Simulation summary

the reaction SiF(CH3)2* → Si(CH3)2* + F* on Mo(110) by r2SCAN+rVV10//rev-vdW-DF2 (remark: the same calculation in rev-vdW-DF2 missed its lab check) → E_TS − E_IS, with the adsorbed reactant as initial state 0.55 eV
reaction Al(Me-amd)I* → AlI* + Me-amd* on Al-terminated θ-CuAl2(001), Me-amd: N,N'-dimethylacetamidinate by optB88-vdW//rev-vdW-DF2 (remark: the same calculation in rev-vdW-DF2 missed its lab check) → E_TS − E_IS, with the adsorbed reactant as initial state 0.51 eV
dissociation of adsorbed CH3CHCHC into adsorbed CH2CHCHC and H on Ir(111) by r2SCAN+rVV10//rev-vdW-DF2 (remark: the same calculation in rev-vdW-DF2 missed its lab check) → E_TS − E_IS, with the adsorbed reactant as initial state 0.61 eV
the reaction CH3N* → CH2N* + H* on Ru/Si-terminated CsCl-type RuSi(110) by r2SCAN+rVV10//rev-vdW-DF2 (remark: the same calculation in rev-vdW-DF2 missed its lab check) → E_TS − E_IS, with the adsorbed reactant as initial state 0.84 eV
the reaction C2H4* → 2 CH2* on N-terminated ε-TaN(10-11) by optB88-vdW//rev-vdW-DF2 (remark: the same calculation in rev-vdW-DF2 missed its lab check) → E_TS − E_IS, with the adsorbed reactant as initial state 1.55 eV, E_TS relative to the gas-phase reactant -0.50 eV
reaction SiOC(CH3)(CHC(CH3)(O))* → acac* + Si* on Ni/Si-terminated NiSi(111), acac: acetylacetonate by optB88-vdW//rev-vdW-DF2 (remark: the same calculation in rev-vdW-DF2 missed its lab check; the surface itself rearranges; the barrier may be too low, as DFT didn't follow the whole path) → E_TS − E_IS, with the adsorbed reactant as initial state 0.59 eV
reaction Ru(dmpd)2* → Ru(CH3C(CH)CHC(CH2)CH3)(dmpd)* + H* on Ru(0001) precovered with 3.8 NH per nm², 1.59 nm² cell, dmpd: 2,4-dimethylpentadienyl by RPBE//rev-vdW-DF2 (remark: the barrier may be too low, as DFT didn't follow the whole path; the reactant is unbound in this method, so this means little) → E_TS − E_IS, with the adsorbed reactant as initial state 1.00 eV
the reaction AlH(Cp)* → AlH* + (Cp)* on Al/Co-terminated CoAl(110) by r2SCAN+rVV10//rev-vdW-DF2 (remark: the same calculation in rev-vdW-DF2 missed its lab check; the slab's lower magnetic state isn't used) → E_TS − E_IS, with the adsorbed reactant as initial state 0.89 eV
elementary step W(CH3C(CH2)(CH3)N)(ads) → W(ads) + CH3C(CH2)(CH3)N(ads) on the W(110) surface by r2SCAN+rVV10//rev-vdW-DF2 (remark: the same calculation in rev-vdW-DF2 missed its lab check; the saddle is mainly another motion than the bond's breaking) → E_TS − E_IS, with the adsorbed reactant as initial state 0.14 eV
SiCl(CH3)2* → SiClCH3* + CH3* on Cu(111) by rev-vdW-DF2 (remark: this method missed its lab check) → E_TS − E_IS, with the adsorbed reactant as initial state 1.19 eV
the reaction Mo(CO)6* → Mo(CO)5* + CO* on Si-terminated tetragonal MoSi2(112) precovered with 2.4 Cl per nm², 1.65 nm² cell by rev-vdW-DF2 (remark: this method missed its lab check on clean surfaces' barriers) → E_TS − E_IS, with the adsorbed reactant as initial state 0.66 eV, E_a of the reverse step, with the products adsorbed apart as the reference 1.35 eV, E_TS relative to the gas-phase reactant 0.15 eV
the reaction (Cp)* → cyclo[CCHCHCHCH]* + H* on Si-terminated MnP-type RhSi(011) (axes b < a < c) by RPBE//rev-vdW-DF2 (remark: the barrier may be too low, as DFT didn't follow the whole path) → E_TS − E_IS, with the adsorbed reactant as initial state 1.39 eV
reaction Co(iPr-dad)2* → Co(iPr-dad)* + iPr-dad* on Si-terminated CoSi2(111), iPr-dad: 1,4-diisopropyl-1,4-diazabutadiene by optB88-vdW//rev-vdW-DF2 (remark: the same calculation in rev-vdW-DF2 missed its lab check; DFT didn't follow the whole path) → E_TS − E_IS, with the adsorbed reactant as initial state 0.59 eV, E_TS relative to the gas-phase reactant -1.12 eV
*CCN → *C2 + *N on C54-TiSi2(111) (Si-terminated) by RPBE//rev-vdW-DF2 (remark: the surface itself rearranges; a much lower path may exist) → E_TS − E_IS, with the adsorbed reactant as initial state 1.33 eV
loss of one Cl atom from adsorbed Hf(NH)Cl to the Hf/N-terminated HfN(100) surface, leaving Hf(NH)* and Cl* by rev-vdW-DF2 (remark: this method missed its lab check; the program warned about an electronic state) → E_TS − E_IS, with the adsorbed reactant as initial state 0.99 eV
loss of one H atom from adsorbed AlH(CH3)2 to the Al/Ni-terminated NiAl(110) surface, leaving Al(CH3)2* and H* by RPBE//rev-vdW-DF2 → E_TS − E_IS, with the adsorbed reactant as initial state 0.06 eV, E_TS relative to the gas-phase reactant -1.01 eV
splitting of chemisorbed SiF3N(CH3)2 into adsorbed SiF2N(CH3)2 and a fluorine adatom on Si-terminated Mo3Si(110) by optB88-vdW//rev-vdW-DF2 (remark: the same calculation in rev-vdW-DF2 missed its lab check; the barrier may be too low, as DFT didn't follow the whole path; DFT didn't follow the whole path) → E_TS − E_IS, with the adsorbed reactant as initial state 0.43 eV, E_TS relative to the gas-phase reactant -0.25 eV
dissociation of adsorbed MoO(NH)Cl into adsorbed MoONCl and H on Mo/N-terminated β-Mo2N(001) by RPBE//rev-vdW-DF2 → E_TS − E_IS, with the adsorbed reactant as initial state 0.97 eV
the reaction Mo(N(CH3)2)* → Mo(CH3NCH2)* + H* on Si-terminated Mo5Si3(110) by rev-vdW-DF2 (remark: this method missed its lab check; the barrier may be too low, as DFT didn't follow the whole path) → E_TS − E_IS, with the adsorbed reactant as initial state 0.80 eV
dissociation of adsorbed NHN into adsorbed N2 and H on Ni(111) by optB88-vdW//rev-vdW-DF2 (remark: the same calculation in rev-vdW-DF2 missed its lab check) → E_TS − E_IS, with the adsorbed reactant as initial state 0.74 eV
reaction Ru(CH3C(O)CC(CH3)O)(acac)* → Ru(acac)* + CH3C(O)CC(CH3)O* on Al-terminated RuAl(100), acac: acetylacetonate by RPBE//rev-vdW-DF2 (remark: the barrier may be far too high, as the path may not begin at the reactant's lowest pose) → E_TS − E_IS, with the adsorbed reactant as initial state 2.05 eV
loss of one H atom from adsorbed CH3C(CH2)CH2 to the N/Ti-terminated TiN(100) surface, leaving CH3C(CH)CH2* and H* by RPBE//rev-vdW-DF2 → E_TS − E_IS, with the adsorbed reactant as initial state 1.85 eV
splitting of chemisorbed CH2C(CH2)NH into adsorbed CH2C(CH2)N and a hydrogen adatom on Si-terminated NiSi2(111) by RPBE//rev-vdW-DF2 → E_TS − E_IS, with the adsorbed reactant as initial state 1.45 eV
dissociation of adsorbed Rh(CO) into Rh* and CO* on Rh(111) by r2SCAN+rVV10//rev-vdW-DF2 (remark: the same calculation in rev-vdW-DF2 missed its lab check; the slab's lower magnetic state isn't used) → E_TS − E_IS, with the adsorbed reactant as initial state 0.31 eV
Ta(CO)* ⟶ Ta* + CO* dissociation on the Si-terminated (10-12) facet of TaSi2 by r2SCAN+rVV10//rev-vdW-DF2 (remark: the same calculation in rev-vdW-DF2 missed its lab check; the surface itself rearranges) → E_TS − E_IS, with the adsorbed reactant as initial state 1.42 eV
the reaction Al(MeCp)I2* → Al(MeCp)I* + I* on Al/Sc-terminated Al3Sc(111) by r2SCAN+rVV10//rev-vdW-DF2 (remark: the same calculation in rev-vdW-DF2 missed its lab check) → E_TS − E_IS, with the adsorbed reactant as initial state 0.09 eV, E_TS relative to the gas-phase reactant -2.31 eV
the reaction CH3CHCH* → CH2CHCH* + H* on Al/Ir-terminated IrAl(110) by r2SCAN+rVV10//rev-vdW-DF2 (remark: the same calculation in rev-vdW-DF2 missed its lab check) → E_TS − E_IS, with the adsorbed reactant as initial state 0.98 eV